intermetallic TiMoAgAl in Pmmm was studied in DFT-PBEsol (remark: without LO-TO splitting), where its top zone-centre optical mode equals 305 cm-1.
Within DFT-r2SCAN, InCu3O2 in R-3m (remark: without LO-TO splitting) is found to have a top zone-centre optical mode of 620 cm-1.